Calculated properties

We ran r²SCAN + spin-orbit coupling on rutile PtO2 (space group P4_2/mnm) (remark: The undoped crystal's own electrons and holes change the coefficient by 10 μV/K or more up to 10²¹ per cm³ at 300 K, up to 10²¹ at 600 K and up to 10²¹ at 900 K, and the second set's often at heavier doping and lower temperature too. Those values, of which some even have their sign reversed, hang on the overlap, and on giving electrons and holes the same relaxation time. r2SCAN can close a real gap. HSE06 gives these bands a gap of 0.74 eV) and found that its Sa (undoped, 300 K) is -21 μV/K, its Sa (undoped, 600 K) is -36 μV/K, its Sa (undoped, 900 K) is -50 μV/K, its Seebeck tensor component Scc at 300 K without doping is -50 μV/K, its Seebeck tensor component Scc at 600 K without doping is -64 μV/K and its Seebeck tensor component Scc at 900 K without doping is -66 μV/K.

We ran DFT-r2SCAN on Nd2Be2SiO7 (space group P-421m) (at 600 K) and found that its median mean free path of heat-carrying phonons is 33 nm, its median vg of heat-carrying phonons is 3.6 km s⁻¹ and its median relaxation time of heat-carrying phonons is 8.2 ps.